First-principles data

Calculations on Bi substituting for Ge (site 4 of 4) in SnSi5Ge6 in Pmm2 (1 in 12) with PBEsol (remark: doubtful) yield a substitution energy of 1.2 eV. With LDA, we obtain for the point defect P_O in stishovite (silica) in P42/mnm, no. 136 (substituted fraction x = 1/16) (remark: doubtful: it includes the strain energy of another functional's geometry) a substitution energy of 10.7 eV. With PET-OMAD-S (machine-learned potential), we obtain for the point defect Sb_Zn in B1 zinc oxide (substituted fraction x = 1/27) a substitution energy of 2.6 eV. Calculations on the point defect Sn_Ge in ordered Ge0.125Si0.875 in P3m1, no. 156 (substituted fraction x = 1/4) with r²SCAN yield a substitution energy of 0.7 eV. Calculations on the point defect Hf_Ta in TaNbO5 in P2/m, no. 10 (substituted fraction x = 1/4) with PBEsol yield a substitution energy of 0.6 eV. Calculations on the point defect Ga_Ge in TiVSiGe in Pm, no. 6 (-0.8% biaxial strain in the (010) plane (indexed on the ordered cell), 1 in 6) with PBE (remark: doubtful: it includes the strain energy of another functional's geometry) yield a substitution energy of -0.1 eV. Calculations on the point defect S_P in zinc-blende aluminum phosphide in F-43m, no. 216 (substituted fraction x = 1/16) with PBE yield a substitution energy of 0.4 eV. With PET-MAD-S 1.6+D3(BJ) (machine-learned potential), we obtain for the point defect Te_Se (next to 3 In) in ordered In0.5Ga0.5Se in R3m, no. 160 (substituted fraction x = 1/14) a substitution energy of 0.6 eV. Calculations on Ni substituting for Cu in Cu2ZnSnSe4 in I-42m (1 in 8) with vdW-DF-cx (remark: doubtful: it includes the strain energy of another functional's geometry) yield a substitution energy of 0.5 eV. With PET-MAD-S 1.6 (machine-learned potential), we obtain for the point defect N_Ga (next to 2 Ge) in Ga13Ge2 in R-3m, no. 166 (substituted fraction x = 1/26) a substitution energy of 1.2 eV. Calculations on the point defect Sb_Pb in clausthalite (lead selenide) (substituted fraction x = 1/16) with PBE (remark: doubtful) yield a substitution energy of 1.0 eV. With r²SCAN, we obtain for the point defect Cl_S (next to 1 Ge and 2 Sn) in ordered Sn0.5Ge0.5S1.5Se0.5 in C2/m, no. 12 (substituted fraction x = 1/12) a substitution energy of -0.9 eV. With PBEsol, we obtain for the point defect Cr_Ni in ilmenite-type nickel titanate (substituted fraction x = 1/8) (remark: not the ground state) a substitution energy of -2.3 eV. With SevenNet-l3i5 (machine-learned potential), we obtain for the point defect S_Cl (site 2 of 2) in ordered Ca3AsCl1.5Br1.5 in P-4m2, no. 115 (substituted fraction x = 1/6) a substitution energy of 1.4 eV. With MACE-MPA-0 (machine-learned potential), we obtain for the point defect Sb_W in WVS4 in P-6m2, no. 187 (substituted fraction x = 1/4) (remark: doubtful: it includes the strain energy of another functional's geometry) a substitution energy of 4.6 eV. Calculations on the point defect In_Hg in stannite Cu2HgGeS4 (biaxial ε_∥ = +1.5% on (001), doping level 1/4) with r²SCAN yield a substitution energy of -0.2 eV. With PBEsol, we obtain for Br substituting for Se (site 1 of 2) in Mg2SSe in R3m (1 in 8) a substitution energy of 1.5 eV. With RPBE, we obtain for the point defect In_Cd in zinc-blende cadmium selenide in F-43m, no. 216 (substituted fraction x = 1/16) (remark: doubtful: it includes the strain energy of another functional's geometry) a substitution energy of 0.6 eV. With PBE, we obtain for the point defect As_Ge in ordered Si0.5Ge0.5 in Imm2, no. 44 (in-plane biaxial strain of -1%, (001)-oriented ({100} in the tetragonal setting), 1 of 16 sites doped) a substitution energy of 0.3 eV. Calculations on the point defect Zn_Ga (4-fold site) in inverse spinel magnesium gallate in Imma, no. 74 (substituted fraction x = 1/16) with MACE-MPA-0 (machine-learned potential) yield a substitution energy of 1.8 eV. With SevenNet-0 (machine-learned potential), we obtain for the point defect P_C in TiTaCN in R3m, no. 160 (substituted fraction x = 1/7) a substitution energy of 0.9 eV. Calculations on the point defect Hf_La in lanthanum hexaboride (LaB6) in Pm-3m, no. 221 (substituted fraction x = 1/4) with AM05 (remark: doubtful: it includes the strain energy of another functional's geometry) yield a substitution energy of 4.1 eV. Calculations on the point defect Pb_Al in GaAlO3 in R3c, no. 161 (substituted fraction x = 1/8) with r²SCAN yield a substitution energy of 8.7 eV. Calculations on the point defect Sb_Si in Sn3Ge2Si in P3m1, no. 156 (substituted fraction x = 1/4) with PBE yield a substitution energy of 0.1 eV. With optB88-vdW, we obtain for the point defect Cd_In in ScInGa2O6 in R3, no. 146 (substituted fraction x = 1/4) (remark: doubtful: it includes the strain energy of another functional's geometry) a substitution energy of 2.6 eV. Calculations on F substituting for O (6-fold site) in Ba3SrNb2O9 in P-3m1 (1 in 18) with PBEsol yield a substitution energy of 0.2 eV. With PBE, we obtain for the point defect Te_As in CuPt-ordered GaP0.5As0.5 (substituted fraction x = 1/7) (remark: doubtful) a substitution energy of 1.0 eV. Calculations on the point defect P_Si (site 3 of 3) in ordered Ge0.25Si0.75 in Pmma, no. 51 (substituted fraction x = 1/24) with TPSS (remark: doubtful: it includes the strain energy of another functional's geometry) yield a substitution energy of 0.3 eV. Calculations on the point defect N_O (site 1 of 8) in ordered Zr0.25Ti0.75O2 in Cm, no. 8 (substituted fraction x = 1/24) with PBEsol yield a substitution energy of 5.0 eV. Calculations on vanadium replacing Ti in LiSrTiH6 in F-43m, no. 216 (substituted fraction x = 1/4) with PBEsol yield a substitution energy of 0.3 eV. Calculations on the point defect Sb_Si in WSiGe in Cmmm, no. 65 (substituted fraction x = 1/12) with LDA yield a substitution energy of 2.0 eV. With SevenNet-l3i5 (machine-learned potential), we obtain for the point defect F_O (site 2 of 6) in MgZn5O6 in P3m1, no. 156 (substituted fraction x = 1/18) a substitution energy of -0.2 eV.